Simulation summary

formula, space group, system, functional, remark, result
Na₂TaNbO₆, C2, "neutral V(Na) (site 2 of 2), 30-atom simulation cell, with respect to the elemental phases", DFT (r2SCAN), -, formation energy 5.21 eV
Y₂Pd₂Pb, P4/mbm, "(100) surface plane, film thickness 11.6 Å", r2SCAN+rVV10, -, calculated band gap 0.00 eV
In2AlGa3N6, P1, -, DFT (PBE), -, reciprocal of the direction-averaged inverse hole effective mass 0.415 m_e
Ba₂H₃NO₆, P6̄2m, "La(Ba), 1 out of 4", DFT-LDA, -, total magnetic moment per cell 1 Bohr magnetons; highest spin moment of any atom 0.153 Bohr magnetons
Hg₂ZnTe₃, C2, "Cd(Hg), 1 out of 8", DFT (PBEsol), -, calculated largest spacing between adjacent energy levels near the Fermi level 0.452 eV; calculated E_gap (HOMO-LUMO) 0.452 eV
SnGeSeTe, Pmc2₁, "free-standing 2D crystal, 3 layers thick", DFT (PBE), doubtful, E_vac − E_VBM 4.16 eV
TiNiCuZn, P4mm, "Fe(Ni), doped with 25% iron", DFT (PBE), -, DOS near EF (about ±0.4 eV) 0.750 states/eV per atom
Ru2GeSi, P21, -, PET-MAD-S 1.6 (machine-learned potential), -, bulk elastic modulus 156 GPa